Calculated properties

Formula, Symmetry, Case, Theory, Remark, Result
Sr4(CN2)N2, #62, "(101)-oriented surface, Sr termination above N, N (out of CN), Sr, C (out of CN) and 2 N", DFT-r2SCAN, -, outward relaxation of surface Sr atoms relative to the slab center 0.16 Å
3C-SiC, -, "interstitial B diffusion, +3 charge state", RPA+ on HSE06's orbitals, this method missed its lab check, 3D migration barrier 3.02 eV
CaYRhPd, #216, "neutral Rh vacancy, Rh-rich regime", DFT-r2SCAN, -, E_f (unrelaxed) 1.36 eV; ΔM_net 0.0 μB
ordered In0.5Al0.5N, #33, "Mg at the Al position, chemical potential limit: equilibrium with host decomposition phases", r²SCAN with HSE06 band edges, further charges may be stable, E_form (EF at midgap) 1.35 eV
MgZrIrIn, #216, "Mg vacancy, in the growth regime where the defect forms most readily", r²SCAN with HSE06 band edges, further charges may be stable, E_form (EF at midgap) -0.50 eV
scheelite-type CaWO4, -, Cl at the O position, DFT-HSE06, further charges may be stable, (+1/0) donor level above the valence band 3.70 eV; (+1/0) donor level below the conduction band 1.99 eV
Ti2CN, #166, "(10-11)-oriented surface, half a plane of Ti termination above N", DFT-r2SCAN, -, work function φ 2.20 eV
α-Y2Si2O7, #2, "(001)-oriented surface, O termination above O, O and Si, from the bulk band edges", DFT-r2SCAN, -, electron affinity (EA) 1.79 eV
Mg5SeS4, I4/mmm, "neutral Mg vacancy, site 2a at 0 0 0, Mg-rich", DFT-r2SCAN, -, ΔEf 5.25 eV
Ca(V0.625Al0.375)2O4, #62, random-alloy phase, r²SCAN+U, -, mean V–O NN distance 2.03 Å; mean Al–O NN distance 1.95 Å
Fe14CoAl, Cmmm, "(111) surface, ending in Fe7Co over Fe7Al", DFT-r2SCAN, -, work function φ 4.86 eV
Sc2TiO5, Cmc21, "(010) surface, ending in O over O and ScTi, from the bulk band edges", DFT-r2SCAN, -, ionisation energy 7.85 eV
Ca3Ga2P4, #15, "Ca-on-Ga antisite defect, in the growth regime where the defect forms most readily", r²SCAN with HSE06 band edges, -, formation energy in the +1 charge state with the Fermi level at the valence band maximum 2.75 eV; formation energy in the 0 charge state with the Fermi level at the valence band maximum 1.99 eV; formation energy in the -1 charge state with the Fermi level at the valence band maximum 2.01 eV
Bi2OSe2, #129, "(100)-oriented surface, Bi2OSe2 termination above Bi2OSe2, from the bulk band edges", r²SCAN+rVV10, -, ionisation energy 5.11 eV
ZrRh4Zn2Ga, P4/mmm, "(001) surface, ending in 2 Rh over ZrZn", DFT-r2SCAN, -, work function φ 4.31 eV
CoPdP, #129, "(100)-oriented surface, CoPdP termination above CoPdP", DFT-r2SCAN, -, outward relaxation of surface Co atoms relative to the slab center -0.05 Å; outward relaxation of surface Pd atoms relative to the slab center -0.27 Å; outward relaxation of surface P atoms relative to the slab center 0.03 Å